Computed values

| crystal | system | method | remark | result |
|---|---|---|---|---|
| N dangling bond (backed by three Si) with added H near the interface of Si3N4 on Si(111) | 5.1 Å into the a-Si3N4 from interface 1 | DFT (r2SCAN) | one site in one model; a lower structure may be missing; not checked against measurements | defect passivation energy with chemical potentials set by H2 molecules (Fermi energy at Si midgap, negative if exothermic) -0.46 eV |
| substitutional aluminum (Al_Ga) with additional hydrogen near the a-SiO2/a-InGaZnO4 heterointerface | 0.3 Å into the a-InGaZnO4 from interface 1 | hybrid DFT (HSE06) | one site in one model; not checked against measurements | reaction energy for defect passivation using H2 molecules as source or sink of atoms, Fermi level at the middle of the amorphous InGaZnO4 band gap (exothermic negative) -2.10 eV |
| substitutional P on the Si site with added H near the SiO2/Si(001) interface | Si side of interface 1, d = 3.7 Å | HISS | one site in one model; not checked against measurements | defect passivation energy with chemical potentials set by H2 molecules (Fermi energy at Si midgap, negative if exothermic) 0.97 eV |
| V_O with 2 added H near the a-Al2O3/a-InGaZnO4 interface | 1.2 Å into the a-Al2O3 from interface 1 | DFT (r2SCAN) | one site in one model; includes a wider rearrangement of the stack; a lower structure may be missing; the passivant doesn't stay bonded at the defect; an unsure charge correction; not checked against measurements | reaction energy for defect passivation using H2 molecules as source or sink of atoms, Fermi level at the middle of the amorphous InGaZnO4 band gap (exothermic negative) -1.87 eV |
| V_O with added H near the a-HfO2/a-InGaZn4O7 interface | 6.7 Å into the a-InGaZn4O7 from interface 1 | DFT (r2SCAN) | one site in one model; a lower structure may be missing; the passivant doesn't stay bonded at the defect; includes a wider rearrangement of the stack; its depth differs with its charge; not checked against measurements | reaction energy for defect passivation using H2 molecules as source or sink of atoms, Fermi level at the middle of the amorphous InGaZn4O7 band gap (exothermic negative) -1.16 eV |
| V_In with added H near the a-HfO2/a-In3GaZn2O8 interface | 3.2 Å into the a-In3GaZn2O8 from interface 1 | HISS | one site in one model; includes a wider rearrangement of the stack; not checked against measurements | reaction energy for defect passivation using H2 molecules as source or sink of atoms, Fermi level at the middle of the amorphous In3GaZn2O8 band gap (exothermic negative) -2.45 eV |
| near-interface Ga vacancy with 2 added H in an amorphous HfO2/amorphous InGa3Zn2O8 stack | 3.0 Å into the a-InGa3Zn2O8 from interface 1 | DFT (r2SCAN) | one site in one model; includes a wider rearrangement of the stack; the passivant doesn't stay bonded at the defect; an unsure charge correction; not checked against measurements | reaction energy for defect passivation using H2 molecules as source or sink of atoms, Fermi level at the middle of the amorphous InGa3Zn2O8 band gap (exothermic negative) -3.61 eV |
| substitutional aluminum (Al_Ga) with additional hydrogen near the a-Al2O3/a-InGa3Zn2O8 heterointerface | 2.1 Å into the a-InGa3Zn2O8 from interface 1 | hybrid DFT (HSE06) | one site in one model; not checked against measurements | reaction energy for defect passivation using H2 molecules as source or sink of atoms, Fermi level at the middle of the amorphous InGa3Zn2O8 band gap (exothermic negative) -1.87 eV |
| V_O with 2 added H near the a-Al2O3/a-InGaZn4O7 interface | 0.7 Å into the a-Al2O3 from interface 1 | hybrid DFT (HSE06) | one site in one model; includes a wider rearrangement of the stack; a lower structure may be missing; the passivant doesn't stay bonded at the defect; not checked against measurements | reaction energy for defect passivation using H2 molecules as source or sink of atoms, Fermi level at the middle of the amorphous InGaZn4O7 band gap (exothermic negative) -3.32 eV |
| C dangling bond with three Si neighbors and an added H atom near the polar 4H-SiC/SiO2 interface | at a depth of 0.9 Å in 4H-SiC, measured from interface 2 between its C face (000-1) and SiO2 | hybrid DFT (HSE06) | one site in one model; a lower structure may be missing; this method missed its lab check | reaction energy of defect passivation against molecular H2, with the Fermi level half the band gap above the 4H-SiC valence band edge (positive if endothermic, negative if exothermic) -2.07 eV |